Calculated properties

- amorphous InGaZnO4 of low density (5.53 g/cm³), In atom (neighbours O at 2.07, 2.14, 2.17 and 2.30 Å; H at 1.82 Å; nearest metal Ga at 2.96 Å; 1.82 Å from the defect) at an O vacancy holding one H (charge +1; as H on metal; the missing O was bonded to 2 In and 1 Ga; nearest metals In at 2.1 Å, In at 2.2 Å, Ga at 2.9 Å, Zn at 3.8 Å and Zn at 4.1 Å): r2SCAN meta-GGA (remark: not checked against measurements; a learned potential made the glass; without the cell's charged background, about 0.2 eV higher per unit of positive charge; with the core hole its sign may differ) In 1s XPS binding energy shift (initial-state approximation) referenced to the mean of all In sites in the defect-free film 0.73 eV, ΔE_B(In 1s, initial state) with respect to the same site in the defect-free cell 0.39 eV
- amorphous 2:1:1 indium-gallium-zinc oxide, In atom (neighbours O at 2.09, 2.10, 2.12, 2.15, 2.25 and 2.53 Å; nearest metal Ga at 3.08 Å), defect-free, melt-quenched sample 2: r2SCAN meta-GGA (remark: not checked against measurements; a learned potential made the glass) In 1s XPS binding energy shift (initial-state approximation) referenced to the mean of all In sites in the defect-free film 0.06 eV